DFT results

[DFT (PBEsol)] Al5P2As3 [I-4m2, no. 119], at a pressure of 2 GPa: median energy of optical excitations = 4.523 eV